Calculated properties

Compound  Space group  Case  Theory  Remark  ΔE_sub [eV]
MgTiF6 (magnesium hexafluorotitanate)  Fm-3m, #225  calcium on the magnesium site (Ca_Mg), 1-in-8 replacement  vdW-DF3-opt2  doubtful: it includes the strain energy of another functional's geometry  -1.17
IrNi  R-3m, #166  gold on the nickel site (Au_Ni), 1-in-16 replacement  DFT (r2SCAN)  -  0.95
rhombohedral barium bismuthate  -  tin on the bismuth site (Sn_Bi) (site 1 of 2), 1-in-6 replacement  hybrid DFT (HSE06)  doubtful: it includes the strain energy of another functional's geometry  -1.73
MnCo2Sn  Fm-3m  Zn substituting for Co, 1 in 16  PET-OMat-S (machine-learned potential)  -  0.86